DFT results

When the hydrogen-copper pair (H(i)–Cu(Zn)) in wurtzite ZnO (charge +1, spin 1/2, about Cs symmetry, nucleus: Zn with 4 O at 1.96 to 2.02 Å, 3.04 Å from the atom with the most spin, mean of 2 alike) is calculated with HSE06 (remark: the isotropic part lacks core polarization), the ⁶⁷Zn Fermi contact parameter a is -2.24 MHz and the ⁶⁷Zn dipolar hyperfine coupling T (A∥ = a_iso + 2T) is -0.22 MHz.

When Zn on Ga's site next to Zn on Ga's site in InGaZnO4 (P2/m) (Ga and Zn ordered in rows, charge -1, spin 1/2, about Cs symmetry, nucleus: Zn with 4 O at 1.94 to 2.00 Å, 2.46 Å from the atom with the most spin) is calculated with r2SCAN on HSE06 geometries (remark: the isotropic part lacks core polarization), the ⁶⁷Zn Fermi contact parameter a is -26.7 MHz and the ⁶⁷Zn dipolar hyperfine coupling T (A∥ = a_iso + 2T) is 5.06 MHz.